Computed values

Crystal	Space group	Theory	Bulk modulus K [GPa]
HfCs₂F₆	P3̄m1, #164	DFT (r2SCAN)	25
Y2Zn2Ga3	Cmcm	DFT (r2SCAN)	84
ordered FeGa₀.₂₅Al₀.₇₅	Pmmm, #47	DFT (r2SCAN)	141
Heusler SnTiRu₂	Fm3̄m, #225	DFT (r2SCAN)	225
Ta₂Ba₃O₇	I4/mmm, #139	r2SCAN+rVV10	154
Ni₂LaB₂	I4/mmm, #139	DFT (r2SCAN)	124
Dy4InSe3	I4/mmm	r2SCAN+rVV10	77
CdI2-type MnI₂	-	r2SCAN+rVV10	19
BiYS₃	P2₁/m, #11	r2SCAN+rVV10	38
GaPdDy	Pnma, #62	DFT (r2SCAN)	105
CuBiS₂	Pnma, #62	r2SCAN+rVV10	61
TiFe₂O₅	P1̄, #2	DFT (r2SCAN)	131
AuCs₄Cl₃	Cmmm, #65	r2SCAN+rVV10	15
SnZn₂Hf	P4/mmm, #123	r2SCAN+rVV10	110
Y4Sn2C	I4/mmm	DFT (r2SCAN)	72
SnCa	Cmcm, #63	DFT (r2SCAN)	42
ordered GeSe₀.₇₅S₀.₂₅	P1̄, #2	r2SCAN+D4	26
Zn₃Ta	Pm3̄m, #221	DFT (r2SCAN)	146
HfTiN2	P4/mmm	DFT (r2SCAN)	283
MoK₂F₅	P2₁2₁2₁, #19	r2SCAN+U	32
CrNb₄Si₃	I4/mcm, #140	DFT (r2SCAN)	187
Fe5Al6	Immm	DFT (r2SCAN)	129
Au₃Pd₄Ca	Pmma, #51	DFT (r2SCAN)	124
Sc4Te2Se3	C2/m	DFT (r2SCAN)	59